Calculated properties

Crystal; Space group; System; Functional; Remark; Result; measured
(101̄0)-oriented Pt₂Sc₃ surface; P3̄m1; 7.9 Å film; PBEsol; -; density of states within about 0.2 eV of the Fermi energy 0.809 states/eV per atom; -
(010)-oriented ZnMg₂Si surface; Amm2; 5.8 Å film; HISS; -; calculated band gap 0.00 eV; -
defect chalcopyrite Al₂HgS₄; -; Al-site Cd (Cd_Al) (site 1 of 2), 1 in 10; DD-r2SCANH; -; "calculated largest eigenvalue gap in the neighborhood of the Fermi level 2.913 eV; calculated electronic gap between occupied and empty levels 0.000 eV; total spin magnetic moment of the cell 1 μ_B; maximum spin magnetic moment on a single atom 0.114 μ_B"; -
(001)-oriented InMgCa surface; Pnma; 8.7 Å film; r2SCAN+SOC; -; density of states within about 0.2 eV of the Fermi energy 0.844 states/eV per atom; -
TiSi₄C₅; Imm2; neutral Ti vacancy defect (Vac_Ti), 50-atom cell; PBEsol; doubtful: two programs disagree under PBEsol; maximum spin magnetic moment on a single atom 0.418 μ_B; -
aluminium selenide; P3m1; 2D sheet, 1 layer; sX-LDA; -; calculated band gap 1.86 eV; bulk Al2Se3 (wurtzite, P63mc): band gap 3.1 eV (298 K)
CaAg2ZnF8; C2/m; -; r2SCAN; -; density of states within about 0.4 eV of the Fermi energy 0.408 states/eV per atom; -
(010)-oriented Cd₄MgSe₂Te₃ surface; Cm; 6.7 Å film; r2SCAN; -; surface energy 0.34 J/m2; -
NbIr; P4/mmm; Li substituting for Nb, 1 in 16; HSE06; -; substitution energy E_sub 0.92 eV; -
Sn₇Ge₇Si₂; P3m1; Ge-site Ga (Ga_Ge) (site 3 of 7), 1 in 21; SevenNet-l3i5+D3(BJ) (machine-learned potential); -; substitution energy E_sub 0.09 eV; -
In2Al3N5; C2; (100) surface, 7.3 Å film; r2SCAN+D3(BJ); -; surface energy 3.04 J/m2; -
Al₃Pt₂Ru₂Ti; P4mm; -; r2SCAN; -; calculated band gap 0.00 eV; -